First-principles data

At the r2SCAN level, C on O's site next to interstitial Cu in α-quartz SiO2 (P3221) (charge -1) shows a Bader charge of O (one atom 4.8 Å from the defect's centre) of -1.64 e and a Bader charge of O (one atom 5.5 Å from the defect's centre) of -1.64 e.